r²SCAN+D4 predicts that H4 Si1 (I-42m, tetragonal) has a lattice energy of 17.5 kJ/mol. r²SCAN+rVV10 predicts that AsCl3 (P212121) has a lattice energy of 60.2 kJ/mol and a lattice energy without the dispersion term of 24.6 kJ/mol. r²SCAN+D4 gives C6H4O4S2 (P1, triclinic) a lattice energy of 137.8 kJ/mol.